Calculated properties

Task: estimate the DFT-r2SCAN result for Ag2AuBa6Pd [P21/c].
Answer: electric field gradient Vzz at Au 6.95 ×10²¹ V/m², Au quadrupolar asymmetry parameter ηQ 0.41, Au quadrupolar coupling constant CQ (absolute value) 92.0 MHz and frequency of the uppermost Au NQR line 47.2 MHz

Q: What does DFT-r2SCAN give for Ga4Ir3RhY2 [P-4m2]?
A: The electric field gradient Vzz at Y is -1.28 ×10²¹ V/m².

Q: What does DFT-r2SCAN give for AuGe2Pd7 [I4/mmm]?
A: The electric field gradient Vzz at Au is 1.74 ×10²¹ V/m², the Au quadrupolar asymmetry parameter ηQ is 0.00, the Au quadrupolar coupling constant CQ (absolute value) is 23.1 MHz and the frequency of the uppermost Au NQR line is 11.5 MHz.

Q: What does DFT-r2SCAN give for Pt2ScSrZn2 [P-3m1]?
A: The electric field gradient Vzz at Pt is 13.5 ×10²¹ V/m² and the Pt quadrupolar asymmetry parameter ηQ is 0.00.

Task: estimate the DFT-r2SCAN result for Ag3Au2Cu2 [Cmmm].
Answer: electric field gradient Vzz at Au -13.6 ×10²¹ V/m² and Au quadrupolar asymmetry parameter ηQ 0.18

Task: estimate the DFT-r2SCAN result for HgO6Pd3 [Cmmm].
Answer: electric field gradient Vzz at Hg -21.8 ×10²¹ V/m², Hg quadrupolar asymmetry parameter ηQ 0.43, Hg quadrupolar coupling constant CQ (absolute value) 204 MHz and frequency of the uppermost Hg NQR line 105 MHz

Q: What does DFT-r2SCAN give for TaV2Au2 [I4/mmm]?
A: The electric field gradient Vzz at Au is -11.0 ×10²¹ V/m², the Au quadrupolar asymmetry parameter ηQ is 0.06, the Au quadrupolar coupling constant CQ (absolute value) is 145 MHz and the frequency of the uppermost Au NQR line is 72.8 MHz.

Task: estimate the DFT-r2SCAN result for SrPtAl [Pnma].
Answer: electric field gradient Vzz at Pt 18.1 ×10²¹ V/m² and Pt quadrupolar asymmetry parameter ηQ 0.41

Task: estimate the r²SCAN+rVV10 result for AuBaBi2Pt [P21/m].
Answer: electric field gradient Vzz at Pt -5.40 ×10²¹ V/m² and Pt quadrupolar asymmetry parameter ηQ 0.17

Task: estimate the DFT-r2SCAN result for Ca4SrZn2 [P21/m].
Answer: electric field gradient Vzz at Sr -2.29 ×10²¹ V/m², Sr quadrupolar asymmetry parameter ηQ 0.85, Sr quadrupolar coupling constant CQ (absolute value) 16.9 MHz and frequency of the uppermost Sr NQR line 2.64 MHz

Q: What does r²SCAN+rVV10 give for C12H11Br2HgN9O [P-1]?
A: The electric field gradient Vzz at Hg is -36.9 ×10²¹ V/m², the Hg quadrupolar asymmetry parameter ηQ is 0.14, the Hg quadrupolar coupling constant CQ (absolute value) is 345 MHz and the frequency of the uppermost Hg NQR line is 173 MHz.

Task: estimate the DFT-r2SCAN result for Mg8PdAu2 [Immm].
Answer: electric field gradient Vzz at Au -4.00 ×10²¹ V/m² and Au quadrupolar asymmetry parameter ηQ 0.88

Task: estimate the r²SCAN+rVV10 result for Au2F8Zn [C2/m].
Answer: electric field gradient Vzz at Au -31.1 ×10²¹ V/m² and Au quadrupolar asymmetry parameter ηQ 0.04

Task: estimate the r²SCAN+rVV10 result for C11H8HgI3N3O [C2/m].
Answer: electric field gradient Vzz at Hg -38.3 ×10²¹ V/m², Hg quadrupolar asymmetry parameter ηQ 0.85, Hg quadrupolar coupling constant CQ (absolute value) 358 MHz, frequency of the uppermost Hg NQR line 199 MHz and O quadrupolar asymmetry parameter ηQ 0.06

Task: estimate the DFT-r2SCAN result for IrPt4Rh4 [I4/mmm].
Answer: electric field gradient Vzz at Ir 0.75 ×10²¹ V/m², Ir quadrupolar asymmetry parameter ηQ 0.00, Ir quadrupolar coupling constant CQ (absolute value) 14.9 MHz and frequency of the uppermost Ir NQR line 7.43 MHz

Q: What does DFT-r2SCAN give for Sr4Pt2Ag [R-3m]?
A: The electric field gradient Vzz at Pt is -1.14 ×10²¹ V/m² and the Pt quadrupolar asymmetry parameter ηQ is 0.00.